First-principles data

Q: What does DFT (PBEsol) give for MgBe4S2Se3 (R3m)?
A: The frequency of the lowest Γ-point optical mode (negative values denote imaginary frequencies) is 51.14 cm-1, the average electronic part of the relative permittivity is 5.593, the long-wavelength index of refraction (isotropic average) is 2.365 and the double refraction (ne − no) is -0.009.

Q: What does PET-OMat-S (machine-learned potential) give for monoclinic PtAuBi₃ (#11) (cell parameters taken from NiAuBi₃)?
A: The frequency of the lowest Γ-point optical mode (negative values denote imaginary frequencies) is 30.43 cm-1.

Task: estimate the HISS result for tetragonal LaYSn₂ (#123).
Answer: frequency of the lowest Γ-point optical mode (negative values denote imaginary frequencies) 48.08 cm-1

Task: estimate the r²SCAN+rVV10 result for monoclinic NbPt₂Se₄Te₂ (#12) (cell parameters taken from VPt₂Se₄Te₂).
Answer: frequency of the lowest Γ-point optical mode (negative values denote imaginary frequencies) -143.5 cm-1

Task: estimate the DFT-LDA result for tetragonal CuHg₂GaS₄ (#82).
Answer: frequency of the lowest Γ-point optical mode (negative values denote imaginary frequencies) 37.26 cm-1

Q: What does r2SCAN meta-GGA give for orthorhombic Ba₂PtAu (#38) (at a pressure of 1.5 GPa)?
A: The frequency of the lowest Γ-point optical mode (negative values denote imaginary frequencies) is 49.57 cm-1.

Q: What does PET-MAD-S 1.6 (machine-learned potential) give for orthorhombic Hg₃ZnS₂Te₂ (#25)?
A: The frequency of the lowest Γ-point optical mode (negative values denote imaginary frequencies) is 16.93 cm-1.

Task: estimate the DFT (PBEsol) result for RbPtO6I (P312) (-0.8% biaxial strain in the (11-20) plane).
Answer: frequency of the lowest Γ-point optical mode (negative values denote imaginary frequencies) 69.47 cm-1, average electronic part of the relative permittivity 4.181 and long-wavelength index of refraction (isotropic average) 2.045

Q: What does PET-OMat-S (machine-learned potential) give for Ag2CoAl3 (P4/mmm)?
A: The frequency of the lowest Γ-point optical mode (negative values denote imaginary frequencies) is 54.43 cm-1.

Q: What does PET-OMAD-S+D3(BJ) (machine-learned potential) give for orthorhombic ScVO₄ (#63)?
A: The frequency of the lowest Γ-point optical mode (negative values denote imaginary frequencies) is 135.8 cm-1, the lattice thermal conductivity at 300 K, averaged over x, y and z is 8.658 W/m-K and the isotropic average of the lattice thermal conductivity tensor at 300 K in the absence of isotopic disorder is 8.666 W/m-K.

Task: estimate the SevenNet-0 (machine-learned potential) result for cubic SrSnF₆ (#225).
Answer: frequency of the lowest Γ-point optical mode (negative values denote imaginary frequencies) -32.34 cm-1

Task: estimate the DFT (PBEsol) result for tetragonal SrSn₂ (#141).
Answer: frequency of the lowest Γ-point optical mode (negative values denote imaginary frequencies) 24.19 cm-1